DFT results

compound  system  functional  remark  result
the gas-phase dissociative electron attachment e⁻ + WOF4(NHMe2) → WF4(NHMe2)⁻ (as loosely held pieces) + O  -  r2SCAN-D4//ωB97X-D3(BJ)  not checked against measurements; a ground state's spin is unsure  thermochemical threshold at 0 K 6.75 eV
reaction Mo((CH3)3CNH)((CH3)3CN)(NH2)* → Mo((CH3)3CN)(NH2)* + (CH3)3CNH* on Mo/N-terminated β-Mo2N(001)  -  optB88-vdW//rev-vdW-DF2  the same calculation in rev-vdW-DF2 missed its lab check; the program warned about an electronic state  activation energy (Ea) relative to the adsorbed reactant state 0.56 eV
Al₂O₃/Ga-terminated GaSb(001)  Sb atom (bonded to 4 Ga at 2.65 to 2.70 Å; 2.0 Å into the GaSb from the interface) in a stack  HSE06  one small model of the interface  q_Sb (IAO, ground state) 0.18 e
In-Ga-Zn oxide (amorphous, 2:3:1 metal atomic ratio)  O atom (bonded to 2 In and 1 Ga at 1.87 to 2.20 Å), pristine, quenched model 1  HSE06 on r2SCAN geometries  such values missed their lab check; a learned potential made the glass  ¹⁷O NMR quadrupolar coupling parameter C_Q 5.54 MHz